Simulation summary

With DFT-r2SCAN, we obtain for CuIrZr2 (P2_1/m) a Drude plasma energy ħΩ_p of 2.88 eV, an rms band velocity at the Fermi level of 3.39 ×10⁵ m/s, a bulk resistivity × electron mean free path of 22.1 ×10⁻¹⁶ Ω m², a smallest intraband plasma frequency of 2.80 eV, a plasma frequency along the direction where it is highest of 2.98 eV and a resistivity scaling figure of merit ρλ for the best axis of 20.6 ×10⁻¹⁶ Ω m².
With DFT-r2SCAN, we obtain for Sc4RhCu2Zn (R-3m) a Drude plasma energy ħΩ_p of 4.45 eV, an rms band velocity at the Fermi level of 4.61 ×10⁵ m/s, a bulk resistivity × electron mean free path of 12.0 ×10⁻¹⁶ Ω m², a smallest intraband plasma frequency of 4.15 eV, a plasma frequency along the direction where it is highest of 4.59 eV and a resistivity scaling figure of merit ρλ for the best axis of 11.3 ×10⁻¹⁶ Ω m².
With DFT-r2SCAN, we obtain for PdRhBa2 (P2_1/m) a Drude plasma energy ħΩ_p of 2.92 eV, an rms band velocity at the Fermi level of 3.99 ×10⁵ m/s, a bulk resistivity × electron mean free path of 24.4 ×10⁻¹⁶ Ω m², a smallest intraband plasma frequency of 1.88 eV, a plasma frequency along the direction where it is highest of 4.26 eV and a resistivity scaling figure of merit ρλ for the best axis of 11.2 ×10⁻¹⁶ Ω m².
Calculations on Zn4Ag4La3 (Immm) with DFT-r2SCAN yield a Drude plasma energy ħΩ_p of 3.92 eV, an rms band velocity at the Fermi level of 4.07 ×10⁵ m/s, a bulk resistivity × electron mean free path of 14.3 ×10⁻¹⁶ Ω m², a smallest intraband plasma frequency of 3.75 eV, a plasma frequency along the direction where it is highest of 4.13 eV and a resistivity scaling figure of merit ρλ for the best axis of 13.1 ×10⁻¹⁶ Ω m².